Simulation summary

Ni₂PtPd₃Co₂ (Amm2) by PBEsol → N(E) within ~0.4 eV of EF 1.332 states/eV per atom, spin polarization near the Fermi level -59.94 %, maximum atom-resolved spin moment 1.908 μB, mixing energy relative to CoPt₂Ni and CoPd₂Ni in the Cmmm structure -5.469 meV per atom
In₄Ni(110) surface (Ccce), 8.2 Å thick film by PBEsol → work function Φ 4.05 eV
Zn₂CdS₂Se (Imm2), Br(Se), substituted fraction x = 1/5 by PBE → substitution energy 1.00 eV
α-tin(II) oxide, ultrathin sheet, layer count 3 by rev-vdW-DF2 → CBM depth below vacuum 3.82 eV; vs experiment: SnO (P4/nmm): electron affinity 3.8 eV (printed film about 4 nm thick, UPS)
AlTiN₂(112̄0) surface (P3m1), 7.9 Å thick film by PBEsol → N(E) within ~0.2 eV of EF 0.414 states/eV per atom
Sn₂Cu₂Ag (C2/m) by PET-OMAD-S (machine-learned potential) → K0 81 GPa
GaInSbAs(112̄0) surface (R3m), 8.6 Å thick film by PBEsol → surface energy 0.54 J/m²
Ti₂Ni (Fm3̄m), Ag(Ni), substituted fraction x = 1/8 by PBEsol → substitution energy 1.72 eV